DFT results

Q: What does r2SCAN give for an extra Sb atom in amorphous W4N (relaxed from the largest voids, mean over sites) (remark: a learned potential made the glass)?
A: The net atomic charge of Sb at its resting site from Bader analysis is -0.38 e, the volume of the Bader basin of Sb at its resting site is 19.7 Å3, the magnetic moment on Sb at its relaxed site is 0 Bohr magnetons and the equilibrium distance between Sb and the closest atom is 2.58 Å.